DFT results

With r2SCAN+rVV10, we obtain for P-3m1 CaMg2As2(0001) on a Fd-3m Si(110) substrate, coincidence cell 3 a work of separation of 1.03 J/m², a shortest distance across of 2.52 Å and an interface dipole of -1.92 eV.

With r2SCAN+rVV10, we obtain for Fm-3m TiN(100) on a F-43m ScNiSb(100) substrate (remark: this method failed a lab check: work of separation) a work of separation of 1.76 J/m².

Calculations on Fd-3m La2Zr2O7(110) on a Fm-3m NaCl(110) substrate with r2SCAN+rVV10 yield a work of separation of 0.543 J/m², a shortest distance across of 2.29 Å and an interface dipole of -0.270 eV.

With r2SCAN+rVV10, we obtain for Fm-3m ZrO2(110) on a Fm-3m MgSe(100) substrate a work of separation of 0.746 J/m², a shortest distance across of 2.00 Å and an interface dipole of -1.04 eV.

With r2SCAN+rVV10, we obtain for Pnma YCuS2(100) on a C2/c GdNbO4(110) substrate a work of separation of 1.07 J/m², a shortest distance across of 2.26 Å and an interface dipole of 2.87 eV.

With r2SCAN+rVV10, we obtain for rock salt-structured LiCl(110) with a Pb(001) overlayer (remark: this method failed a lab check: a work of adhesion's change between two substrates) a work of separation of 0.250 J/m², a work of adhesion (at most twice the metal's surface energy) of 0.247 J/m² and a contact angle of 118 degrees.

With r2SCAN+rVV10, we obtain for Pnma GeS(100) on a P63mc MgTe(10-10) substrate a work of separation of 0.310 J/m², a shortest distance across of 2.69 Å and an interface dipole of -0.958 eV.

Calculations on Pm-3m CuAu3(111) on a P-3m1 HfS2(0001) substrate with r2SCAN+rVV10 (remark: this method failed a lab check: work of separation) yield a work of separation of 0.589 J/m².

Calculations on P-3m1 Co2AlSi2(01-11) on a Fm-3m TiN(100) substrate, coincidence cell 2 with r2SCAN+rVV10 yield a work of separation of 1.54 J/m², a shortest distance across of 1.90 Å and a contact potential of 1.89 eV.

With r2SCAN+rVV10, we obtain for Fm-3m VH2(111) on a P4/mbm Nb3Si2(111) substrate a work of separation of 2.80 J/m², a shortest distance across of 1.93 Å and a contact potential of 0.454 eV.

Calculations on Fm-3m Au(111) on a Fm-3m Cu(111) substrate with r2SCAN+rVV10 yield a work of separation of 2.87 J/m², a shortest distance across of 2.49 Å and a contact potential of 0.344 eV.

Calculations on Pmc21 AlGaN2(100) [wurtzite (11-20)] on a R-3 ZnSnF6(01-12) substrate with r2SCAN+rVV10 yield a work of separation of 2.29 J/m², a shortest distance across of 1.76 Å and an interface dipole of -2.72 eV.

With r2SCAN+rVV10, we obtain for Cmcm YGe(001) on Pmc21 InGaN2(010) [wurtzite (10-10)] (remark: this method failed a lab check: work of separation) a work of separation of 2.64 J/m².

With r2SCAN+rVV10, we obtain for I4/mmm OsAl2(001) on a Fm-3m KCl(100) substrate a work of separation of 0.360 J/m², a shortest distance across of 3.01 Å and an interface dipole of 1.84 eV.

Calculations on Im-3m V(110) on a F-43m GaN(110) substrate with r2SCAN+rVV10 (remark: this method failed a lab check: work of separation) yield a work of separation of 4.03 J/m².

With r2SCAN+rVV10, we obtain for P63/mmc Mo2GaC(0001) on a Fm-3m HfO2(111) substrate (remark: this method failed a lab check: work of separation) a work of separation of 1.90 J/m².